Computed values

According to LDA, the Zr₂ZnSi(010) surface [Amm2] (slab thickness = 5.7 Å) has an E_vac − E_F of 4.08 eV. According to PBEsol, the Sc₂Ni₆Si(0001) surface [P3̄m1] (slab thickness = 15.9 Å) has an E_vac − E_F of 4.72 eV. According to PBEsol, the (10-10) surface of Ba2Pt3Zn6 [P-62m] (20.3 Å film) has an E_vac − E_F of 2.98 eV. At the PBEsol level, the ZrB₁₂(001) surface [Fm3̄m] (slab thickness = 3.7 Å) shows an E_vac − E_F of 5.96 eV.